Calculated properties

Q: What does r²SCAN give for Ba24 Bi15 O64 Sb1 in R3m, rhombohedral?
A: The net magnetization is 0.00 μB/atom.

Task: estimate the GGA-PBEsol result for B1 Co1 Mo1 in Pnma, orthorhombic.
Answer: net magnetization 0.00 μB/atom

Task: estimate the r²SCAN result for Ir1 La5 Sb2 in Pnma, orthorhombic.
Answer: net magnetization 0.00 μB/atom

Task: estimate the r²SCAN result for ZrNi4Sn in F-43m (remark: the magnetic order is undecided).
Answer: net magnetization 0.11 μB/atom

Q: What does r²SCAN give for Pt4 Sb4 Ti3 in I-42m, tetragonal?
A: The net magnetization is 0.00 μB/atom.

Task: estimate the r²SCAN result for Cu1 Ga1 Pd3 in Cmmm, orthorhombic.
Answer: net magnetization 0.00 μB/atom

Task: estimate the r²SCAN result for Ga3 Sm2 Zn1 in Fmmm, orthorhombic (remark: 4f moments left out).
Answer: net magnetization 0.00 μB/atom

Task: estimate the r²SCAN result for Al1 Cu1 Mg2 Se4 in Pmn21, orthorhombic.
Answer: net magnetization 0.00 μB/atom

Task: estimate the r²SCAN result for K2MgZnF6 in P4/mmm.
Answer: net magnetization 0.00 μB/atom

Task: estimate the LDA result for N4 Ta1 Ti4 in I4/m, tetragonal.
Answer: net magnetization 0.00 μB/atom

Q: What does r²SCAN give for Ba3Sc2Cr2As2O5 in I4/mmm?
A: The net magnetization is 0.00 μB/atom.

Q: What does r2SCAN+D4 give for GaAl7C32N16H32Br24 in C2, monoclinic?
A: The net magnetization is 0.00 μB/atom.

Q: What does r2SCAN+rVV10 give for La1 Ni1 in Cmcm, orthorhombic?
A: The net magnetization is 0.00 μB/atom.

Q: What does r²SCAN give for SrCaS2 in P4/mmm?
A: The net magnetization is 0.00 μB/atom.

Task: estimate the r2SCAN+rVV10 result for As1 Sb2 Se1 in Cm, monoclinic.
Answer: net magnetization 0.00 μB/atom

Task: estimate the r²SCAN result for Ga1 Rh7 in Fm-3m, cubic.
Answer: net magnetization 0.00 μB/atom

Q: What does r2SCAN+rVV10 give for Br5 Hg2 I4 Tl5 in I4/mcm, tetragonal?
A: The net magnetization is 0.00 μB/atom.

Task: estimate the r²SCAN result for Ba2 Co3 O8 in R-3m, rhombohedral.
Answer: net magnetization 0.00 μB/atom

Task: estimate the r2SCAN+rVV10 result for GdO(NO3) in Cmme.
Answer: net magnetization 0.00 μB/atom

Task: estimate the r²SCAN result for Ni3 P2 in C2/m, monoclinic.
Answer: net magnetization 0.00 μB/atom

Q: What does r²SCAN give for BiWO4 in Cmcm?
A: The net magnetization is 0.00 μB/atom.

Q: What does HSE give for Al7 Bi1 Ge8 O28 in P1, triclinic?
A: The net magnetization is 0.00 μB/atom.

Task: estimate the r²SCAN result for F6 Ga2 Mn1 in Pnma, orthorhombic.
Answer: net magnetization 0.00 μB/atom

Q: What does r2SCAN+rVV10 give for Ga2 Ge1 Mg1 N4 in I-42m, tetragonal?
A: The net magnetization is 0.00 μB/atom.